zincblende AlAs (F-43m), Fe(Al)
functional: r²SCAN with HSE06 band edges
remark: this method missed its lab check on levels
zero phonon line (hole capture at charge -1): 1.24 eV
relaxation energy (hole capture at charge -1): 0.10 eV
emission width at 300 K (hole capture at charge -1): 0.17 eV

pristine Ru(0001), ordered monolayer of the carboxylic acid C9H18O2 (R-COOH → RCOO* + ½ H2, R = octyl)
functional: optB88-vdW on rev-vdW-DF2 geometries
remark: this kind of calculation missed its lab check
packing density with the lowest energy per molecule (out of 3.97, 4.54 and 5.29): 4.54 molecules/nm²